formula & space group & system & theory & median MFP of heat-carrying phonons [nm] & κ-weighted median phonon speed [km s⁻¹] & median lifetime of heat-carrying phonons [ps] \\
\hline
wurtz-stannite CdGeLi₂S₄ & - & temperature: 300 K & r2SCAN & 120 & 2.0 & 46 \\
olivine-type GeHoNaO₄ & - & temperature: 600 K & r2SCAN & 16 & 2.6 & 5.5 \\
tetragonal HfMgO₆W & P4₂nm, #102 & temperature: 600 K & r2SCAN & 14 & 2.9 & 3.3 \\
triclinic BO₃S₃Y₃ & P1̄, #2 & temperature: 600 K & r2SCAN & 13 & 3.1 & 3.7 \\